DFT results

Formula  Symmetry  Functional  Remark  Enthalpy of mixing ΔH_mix from the Cm end members CdHgZn6Te8 and CdHgZn6Se8 [meV atom⁻¹]
CdHgZn6TeSe7  Cm  AM05  doubtful: it includes the strain energy of another functional's geometry  10.38